* MgYNi2Bi2 in P-3m1: LDA E_form -0.30 eV per atom